BiSnPt<sub>2</sub>IrHf<sub>2</sub>ScSb [Imm2] by r2SCAN -> heat of formation -1.05 eV atom⁻¹
Co<sub>3</sub>Mn [P6<sub>3</sub>/mmc] by r2SCAN -> calculated bandgap energy 0.00 eV